bixbyite In2O3 [Ia-3], N on O's site next to Si on In's site, charge +3, spin 1/2, on the In site with 6 O at a mean 2.19 Å, about C1 symmetry, nucleus: In with 5 O at 2.09 to 2.31 Å, 3.56 Å from the atom with the most spin
functional: r2SCAN on HSE06 geometries
remark: the sign means little, as η is near 1
indium-115 quadrupole coupling constant eQV_zz/h: 206 MHz

InGaZnO4 [P2/m, monoclinic], Zn_Ga, Ga and Zn ordered in rows, charge +1, spin 1, about Cs symmetry, nucleus: In with 6 O at 2.14 to 2.24 Å, 3.28 Å from the atom with the most spin, mean of 2 alike
functional: HSE06 hybrid DFT
indium-115 quadrupole coupling constant eQV_zz/h: 153 MHz
η_EFG: 0.70
net spin within the atom's Voronoi cell: -0.002 electrons
s-orbital spin population in the atom's PAW sphere: -0.001 electrons
PAW-sphere p spin population of the atom: -0.001 electrons